Within r2SCAN, Pb<sub>2</sub>HgS<sub>3</sub> (space group I4/mmm) is found to have a density ρ of 7.726 g cm⁻³, an avg. NN distance r<sub>NN</sub> of 2.632 angstrom, a cell parameter a of 4.229 angstrom, a cell parameter along the c axis of 17.09 angstrom and an average of the 6 shortest interatomic distances from the Hg site of 2.846 angstrom.
Sr<sub>4</sub>PBiS (space group I4mm) was studied in SCAN+rVV10, where its formation energy from the elements equals -1.33 eV atom⁻¹.
MoSn2S2Se4 (space group P3m1) (at 4.5 GPa) was studied in r2SCAN+rVV10, where its cell parameter a equals 3.584 angstrom, its cell parameter along the c axis equals 17.12 angstrom, its density ρ equals 6.220 g cm⁻³, its avg. NN distance r<sub>NN</sub> equals 2.574 angstrom, its d<sub>min</sub>(Sn–first shell) equals 2.546 angstrom and its maximum distance from Sn to its first-shell neighbors equals 2.637 angstrom.
Within HSE06, BaBi2Al2O7 (space group R32) is found to have a calculated E<sub>g</sub> of 4.64 eV.
MnCu<sub>4</sub>S<sub>5</sub> (space group I-4) was studied in r2SCAN, where its volume per atom equals 17.8 Å^3/atom.
Within MS-PBEl, V<sub>2</sub>MoAl (space group P4<sub>2</sub>/mmc) (uniaxially strained by -1.5% along [110], zero transverse strain) is found to have an average DOS within approximately ±0.2 eV of the Fermi level of 1.300 states/eV per atom.
Within r2SCAN, InSbSe<sub>2</sub> (space group C2/m) is found to have a formation energy from the elements of -0.44 eV atom⁻¹.
Within PBEsol, RbKBrI (space group P4/mmm) is found to have a stiffness matrix element C13 of 3.53 GPa, a stiffness matrix element C33 of 29.63 GPa, a stiffness matrix element C44 of 3.50 GPa, a Poisson's ratio from the Hill-averaged bulk and shear moduli of 0.285, a v<sub>L</sub> (polycrystal) of 2.554 km s⁻¹ and a v<sub>t</sub> (polycrystal) of 1.400 km s⁻¹.